Computed values

DFT-r2SCAN gives the (10-10) face of ZrPtGa in P-62c (outermost layer half a layer of Ga, subsurface 2 Pt and, on the other side, outermost layer half a layer of Ga, subsurface Zr) a mean specific surface energy of 2.04 J/m2 and a mean surface stress (f_xx + f_yy)/2 (tension positive) of 1.5 N/m.